compound & case & method & remark & Gibbs free energy of activation ΔG‡ at 25 °C for the greatest climb from the reactants or any previously reached minimum [kJ/mol] & log₁₀(k$_{TST}$/s⁻¹) per bond (25 °C, [etchant] = 1 M) \\
\hline
aqueous-phase oxidation of SiF$_3$-SiH(SiH$_3$)$_2$ (a model cluster for silicon) by HO$_2$⁻ at the Si-Si bond & 1 M etchant, +3 explicit H2O, multi-step oxidation & ωB97M-V/C-PCM//B3LYP-D4 & this method missed its lab check; another path, with a much lower barrier, may be taken instead & 44.9 & 4.9 \\